Computed values

[rev-vdW-DF2] the reaction SiCl3CH3* → SiCl2CH3* + Cl* on Co/Si-terminated CoSi(100) (remark: this method missed its lab check; an adsorbed state has a lower form, perhaps behind a barrier; DFT didn't follow the whole path): barrier height from the adsorbed reactant to the transition state = 0.31 eV
[optB88-vdW//rev-vdW-DF2] the reaction HCOOH* → COOH* + H* on Mo(110) precovered with 5.3 Cl per nm², 1.12 nm² cell (remark: the same calculation in rev-vdW-DF2 missed its lab check on clean surfaces' barriers; the layer rearranges into a higher form than its reference, and a lower one may exist; the barrier may be too high, as the path starts above the reactants' lowest state): barrier height from the adsorbed reactant to the transition state = 0.42 eV